InSb, +4.5% biaxial (111) strain at constant perpendicular cell length; TPSS; strain energy 34.80 meV/atom; ⟨σ∥⟩ (tension positive) 3.399 GPa
Ba2Y2O5 (space group C2/m), under uniaxial strain of -4.5% in the [100] direction; r²SCAN; first-shell Ba bond distance (max.) 2.885 angstrom; mean strain normal to the load axis 1.348 %